Computed values

We ran r²SCAN on MnNi2Rh (#123) and found that its shear modulus of elasticity is 82.5 GPa, its Young's modulus (Y) is 214 GPa, its Poisson's ratio σ is 0.30, its ρ is 9.42 g cm⁻³, its bulk modulus is 175 GPa and its elastic anisotropy (universal index) is 1.8.